- a-InGaZnO4 terminated by OH at an areal density of 6.9 nm⁻², band of the O-H stretch of OH bonded to Ga (one mode per cell) at the reacting site before the step O-Si(SiCl3)Cl2* + H2O → O-Si(SiCl3)Cl(OH)* + HCl (earlier: Si2Cl6 binds at O-H and loses Cl as HCl; SiCl3 = trichlorosilyl), 1.2 nm² cell: PBEsol (remark: not checked against measurements; one small patch, and a learned potential made the glass) infrared intensity per cell for polarization perpendicular to the surface 5.4 km/mol
- amorphous In-Ga oxide (In:Ga = 3:1), In atom (bonded to 6 O at 2.12 to 2.29 Å), defect-free, quenched sample 6: r2SCAN (remark: such values missed their lab check, which had only other elements; a learned potential made the glass) ¹¹⁵In nuclear quadrupole coupling constant (C_Q) -166 MHz, asymmetry ηQ of the quadrupole coupling tensor 0.35
- adsorbed Pd monomer on clean NiSi(010) (Miller indices referred to the Pnma cell with shortest edge b): transition-state theory on rev-vdW-DF2 with r2SCAN+rVV10's prefactor (remark: the same calculation in r2SCAN+rVV10 missed its lab check on barriers; probably depends on the cell's size; the thin slab distorts; the surface is metastable, as it has a lower form) rate constant k_hop(25 °C) per path, easiest direction 13000 s⁻¹, rate constant k_hop(100 °C) per path, easiest direction 640000 s⁻¹, rate constant k_hop(250 °C) per path, easiest direction 5.4e+07 s⁻¹, rate constant k_hop(400 °C) per path, easiest direction 6.4e+08 s⁻¹
- AlOs [No. 221], isolated [110] nanowire with a diameter of 0.45 nm, made, 5 atoms per repeat, as Al3Os2, 300 K, current along the wire: r2SCAN (remark: not checked against measurements; partly reconstructed from the ideal cut; magnetic here, unlike the bulk, perhaps spuriously) Sharvin conductance at a Fermi-level offset of -0.2 eV 1.98 G₀, Sharvin conductance at a Fermi-level offset of -0.1 eV 1.06 G₀, Sharvin conductance at a Fermi-level offset of +0.1 eV 1.10 G₀, Sharvin conductance at a Fermi-level offset of +0.2 eV 2.10 G₀
- m-hafnium oxide, indium–lutetium complex (In_Hf–Lu_Hf), net spin 0 μB at charge 0 and 1 μB at charge -1: HSE06 (remark: one charge is never the lowest (negative U); one vibration describes it poorly; such values missed their lab check) effective phonon frequency ħΩ for charge state 0 in the 0/-1 configuration coordinate diagram 77 meV, Huang–Rhys S of the final charge state -1 after a vertical transition at the geometry of charge state 0 140, effective phonon frequency ħΩ for charge state -1 in the 0/-1 configuration coordinate diagram 28 meV
- substitutional N on an O site with added F near the amorphous HfO2/amorphous In2O3 interface, 0.6 Å into the amorphous In2O3 from interface 1: r2SCAN (remark: one site in one model; includes a wider rearrangement of the stack; an unsure charge correction; the defect moves or rebonds away from this site; its depth differs with its charge; not checked against measurements) binding energy relative to interstitial F 5.8 Å into amorphous In2O3, bound positive, Fermi level at the amorphous In2O3 valence band edge 0.84 eV, binding energy (positive if bound) relative to interstitial F 5.8 Å into the amorphous In2O3, Fermi level at mid-gap of amorphous In2O3 0.84 eV, Eb(F) referenced to F interstitial 5.8 Å inside a-In2O3, bound > 0, EF = EC of a-In2O3 0.84 eV
- amorphous phase of In-Ga-Zn-O with 10:1:1 cation stoichiometry, O atom (bonded to 4 In; 3.87 Å from the defect) at an O vacancy holding two H (charge 0; as two H on metals; the missing O was bonded to 3 In and 1 Ga; nearest metals Ga at 1.8 Å, In at 2.3 Å, In at 2.4 Å, In at 2.5 Å and In at 3.6 Å): HSE06 on r2SCAN geometries (remark: such values missed their lab check; a learned potential made the glass; includes a lasting rearrangement of the glass) NQCC C_Q for ¹⁷O -2.85 MHz
- the transition state of the gas-phase ligand exchange GeH4 + SiH2I2 → GeH3I + SiH3I, singlet path: ωB97X-D3(BJ) length of the forming Si–H bond 1.56 Å, Mayer bond order (MBO) of the Si–H bond being formed 0.56
- HF/H3O⁺ etching of the Si-H bond of the SiH2(GeH3)-H cluster (model for SiGe) in water, 3 further explicit waters, etchant at 1 mol/L, its parts already together, direct path with no adduct: ωB97M-V/SMD//B3LYP-D4 (remark: this method missed its lab check) electronic energy of the entrance-channel complex relative to the separated-reactant asymptote -18.5 kJ mol⁻¹, electronic energy of the transition state relative to the separated reactants, Si-F forms, Si-H breaks and 3 H transfers 45.0 kJ mol⁻¹, electronic energy change from the isolated reactants to the product complex -79.9 kJ mol⁻¹
- rhombohedral bismuth selenide, chlorine interstitial defect (Cl_i): r2SCAN+rVV10 with HSE06 band edges (remark: a lower state may be missing; the guest may have taken a host atom's site; spin-orbit coupling matters here, and is left out; this method missed its lab check) (+/−) charge transition level above the VBM 0.32 eV, (+/−) charge transition level below the CBM 0.49 eV
- InAlP2 (space group P-4m2) with 12.5% of the Al atoms replaced by Ge (1.4×10²¹ cm⁻³), ordered alloy, periodic array of neutral dopants, at the undoped r2SCAN lattice, no spin-orbit coupling: TASK on r2SCAN geometries (remark: not checked against measurements; other states lie between the host-like edges; the band edge that is followed isn't the host's outermost in this method) calculated doped-minus-undoped band gap difference using the host-like band edges -0.014 eV
- Zn+Si co-substituted rocksalt Al0.75Sc0.25N (cation-site fractions: 4.17% Zn, 4.17% Si), stress-free, one quasi-random Al32Sc12Si2Zn2N48 cell: r2SCAN+rVV10 (remark: not checked against measurements) a-axis length 4.173 Å
- the gas-phase protolysis RuOClF3 + HCl → RuOCl2F2 + HF: PBE0-D3(BJ)//ωB97X-D3(BJ) (remark: the same calculation in ωB97M-V missed its lab check on activation energies) enthalpy of activation at 298 K (singlet pathway, from separated reactants) 27.6 kJ mol⁻¹
- MoCl5 bound to hydroxylated bixbyite-phase In2O3(111), areal density of bridging OH 3.4/nm², coverage 0.56 per nm², reacted: split into MoOCl4 (with O from the surface, on In and O) and Cl (on In), 1 Mo-Cl bond opened: RPBE-D3//r2SCAN+rVV10 (remark: not checked against measurements; other products may be lower) reactive chemisorption energy, gas-phase reference (negative = exothermic) -3.61 eV
- 4H-silicon carbide [No. 186], nitrogen–sulfur complex (N_C–S_C), 4H polytype, charge 0, spin 1/2, on the hexagonal site of C and the quasi-cubic site of C, about Cs symmetry, nucleus: Si with 3 C at 1.84 Å and 1 S at 2.33 Å, with the most spin: DD-PBE0 on HSE06 geometries (remark: probably depends on the cell's size) site spin magnetisation (Voronoi-cell integration) 0.219 electrons
- isolated Zr atom on defective free-standing ML 1H-MoTe2 (one V_Te, upper Te sublayer): rev-vdW-DF2 on r2SCAN+rVV10 geometries (remark: not checked against measurements; from below, a trap on the path costs more to leave; leaving the opening costs more) penetration barrier from above, relative to the landing site 4.73 eV, permeation barrier through the sheet from the lower side, relative to the adsorption site where the atom lands 0.28 eV
- 3-atom Mn cluster on the bare TiC(100) surface, lowest heaped or upright form: r2SCAN+rVV10 min. d(Mn–Mn), intracluster 2.60 Å, shortest bond length to surface C 1.97 Å, qB(cluster) 0.80 e, Hirshfeld net spin population N↑ − N↓ of the cluster 4.2 Bohr magnetons, adhesion energy relative to the free cluster frozen in its supported geometry (positive = bound) 5.04 eV
- amorphous In-Ga-Zn oxide (In:Ga:Zn = 2:1:2), O atom (bonded to 1 In, 2 Ga and 1 Zn; 2.91 Å from the defect) at an O vacancy with one H 3.5 Å away (charge -1; as H on metal; the missing O was bonded to 1 In, 1 Ga and 1 Zn; the metals nearest to the vacant site are Zn at 1.7 Å, In at 1.9 Å, In at 2.4 Å, Zn at 3.3 Å and In at 3.4 Å): r2SCAN (remark: such values missed their lab check; a learned potential made the glass; it may ionize in a larger cell; metals trap two of the electrons, and in HSE06 such forms are almost never as stable as charge +1) NQCC C_Q for ¹⁷O 1.69 MHz, asymmetry ηQ of the quadrupole coupling tensor 0.26
- second reaction intermediate for cleavage of the Si–N bond in Si(OH)3-NHSi(NH2)3 (silicon nitride cluster model) by OH⁻ in aqueous solution, 3 further explicit waters, etchant at 1 mol/L, associative path; at this point: adduct: B3LYP-D4/C-PCM length of the Si–N bond to the leaving group 2.074 Å
- NiAl (nickel monoaluminide) [No. 221], randomly distributed substitutional Sn on Al sites, 25.0 per 100 lattice sites, or 50% of the Al sites: r2SCAN on PBEsol geometries (remark: the lattice partly rebuilt itself on relaxing; a cell changed shape, which a film might not allow) N(EF) 0.33 states/(eV atom)
- the gas-phase dissociative electron attachment e⁻ + Y(NEtMe)2(OH) → Y(NEtMe)2⁻ + OH: B2GP-PLYP-D3(BJ)//ωB97X-D3(BJ) (remark: not checked against measurements) 0 K thermochemical limit for the reaction 4.74 eV
- Si2H6 adsorbed on Co/Si-terminated CoSi(100) precovered with 1.9 (Cp) per nm², 1.56 nm² cell: rev-vdW-DF2 (remark: this method missed its lab check on clean surfaces; it may split as it lands) surface binding energy of the adsorbate, Eb (negative if bound) -2.32 eV
- GaN with dual cation substitution by Sr (16.7%) and Ge (16.7%) in the layered-hexagonal (h-BN-type) phase, layers held planar, stress-free, one quasi-random Ga32Sr8Ge8N48 cell: HSE06 on r2SCAN+rVV10 geometries (remark: not checked against measurements) valence band edge relative to the wurtzite VBM, with levels aligned at the anions -0.05 eV, CBM offset from the wurtzite phase with alignment at the anions -0.23 eV
- pristine p(2×2)-reconstructed Ge(100) with buckled dimers, Zr atom (bonded to 4 N, and to 2 Ge of the surface) of intact adsorbed Zr(NMe2)4, coverage 0.78 per nm²: PBEsol ΔSCF on r2SCAN+rVV10 geometries (remark: not checked against measurements; less sure, as electrons probably drifted into a level that the hole pulls down; less sure for a transition metal in a compound) ΔBE(Zr 3d5/2) relative to Zr bonded to 4 N in gas-phase Zr(NMe2)4 0.44 eV
- V2AlC [P63/mmc], interstitial Ag: optB86b-vdW on r2SCAN geometries (remark: not checked against measurements) solution energy of Ag relative to bulk Ag 3.69 eV
- bilayer of GaSe-type GaInTe2 (Te-Ga-In-Te from the bottom) in AbbA BaaB stacking, sites lettered from the bottom, anions in capitals: rev-vdW-DF2 (remark: not checked against measurements; sensitive to the choice of valence shells) distance from the top atomic plane of the lower layer to the bottom atomic plane of the upper layer 3.365 Å
- GeO2 with an amorphous structure, reaction Ge-O + NH3 → Ge-NH2 + H-O of one molecule with one Ge-O bond, at one 1.76 Å bond picked for a low product, with the attacked Ge bonded to 4 O, and the leaving O to 2 Ge at an angle of 142° to the bond: r2SCAN on r2SCAN+rVV10 geometries (remark: barely checked against measurements; a learned potential made the glass; probably about 0.2 eV too low, to judge by coupled cluster on molecules) TS energy (relative to the isolated molecule and bare glass) 0.15 eV, ETS − E(lowest state of the molecule beside the bond) 0.60 eV
- Al(CH3)3I* + ZrI3* → Al(CH3)2I* + Zr(CH3)I3* over Al-terminated ZrAl3(110) in the D0_23 structure: harmonic transition-state theory on rev-vdW-DF2 (remark: this method missed its lab check on barriers; the saddle is only one stage's, and another may be higher; the barrier may be too low, as DFT didn't follow the whole path; DFT didn't follow the whole path) log10 of the reverse reaction rate per site in s⁻¹ at unit coverages and 300 °C 4.2
- a free-standing (001) film of 6 cation layers cut from α-PbO2-type (Pbcn) TiO2, indexed on a 4.5 × 5.5 × 4.9 Å cell, 2×1 cell, with 2 HF taken up on each face per 50 Å² cell: r2SCAN+rVV10 (remark: not checked against measurements) surface energy γ (mean of both faces, relative to the crystal and free HF at 0 K) 0.3 J/m^2, integral adsorption energy per HF, starting from the uncovered film (negative for exothermic uptake) -1.981 eV
- the aqueous equilibrium [Zr(OH)4(H2O)2] + C6H13NO4 ⇌ [Zr(C6H10NO4)(OH)(H2O)2] + 3 H2O, ligand, in any protonation state: bicinate: ωB97M-V/SMD//B3LYP-D4 with 12 explicit outer waters (remark: not checked against measurements, and ωB97M-V/SMD's mean absolute error on binding constants is 2.5 log units) decimal logarithm of the equilibrium constant K at 25 °C 9.2, ΔrG⦵(25 °C) -52.6 kJ mol⁻¹
- the first transition state in the aqueous cleavage of the Si-H bond of SiH(GeH3)(OH)-H (a cluster model of SiGe) by water, 3 further explicit waters, in pure water, associative path; at this point: Si-O forms and 2 H transfers: B3LYP-D4/C-PCM length of the Si–H bond to the leaving group 1.487 Å, magnitude of the imaginary frequency ν‡ 665 1/cm, length of the forming Si–O bond 1.797 Å, angle between the incoming and leaving groups at the reaction center 95 °
- self-trapped holes (a peroxide at charge +2) in amorphous Ga-Zn oxide (Ga:Zn = 1:2), on atoms within a few Å of an O site at the top of the valence band, originally bonded to Zn at 1.94 Å, Zn at 1.95 Å, Zn at 1.99 Å, Zn at 2.04 Å: HISS (remark: a learned potential made the glass; not checked against measurements, and a related check on crystals missed; one site in one model) (2+/0) charge transition level below the CBM 2.84 eV, (2+/0) charge transition level above the VBM 0.82 eV